{"compound": "tetragonal Al2CuAsSe2", "space_group": "I-4m2", "method": "r2SCAN meta-GGA", "electrons per atom (filled shells, Cu 3d)": 9.8, "band centre from the valence band top (filled shells, Cu 3d) [eV]": -1.60, "electrons per atom (filled shells, Al 3p)": 1.7, "electrons per atom (filled shells, As 4s)": 1.4, "band centre from the valence band top (filled shells, As 4s) [eV]": -11.61, "electrons per atom (filled shells, As 4p)": 4.0}
{"compound": "orthorhombic In3CuNi", "space_group": "Imma", "method": "r2SCAN meta-GGA", "field gradient Vzz (Cu) [×10²¹ V/m²]": 0.58, "field gradient's asymmetry (Cu)": 0.74, "quadrupole coupling size (Cu) [MHz]": 3.08, "highest NQR line (Cu) [MHz]": 1.67}
{"compound": "trigonal BiCaFrCl6", "space_group": "P312", "method": "r²SCAN+rVV10", "mean Bader basin volume (Fr) [Å³]": 44.8, "mean Bader basin volume (Ca) [Å³]": 13.1, "mean Bader basin volume (Bi) [Å³]": 20.4, "mean Bader basin volume (Cl) [Å³]": 36.1}
{"compound": "monoclinic RuCdO4", "space_group": "P2/c", "method": "HSE06 hybrid DFT", "calculated band gap [eV]": 1.20}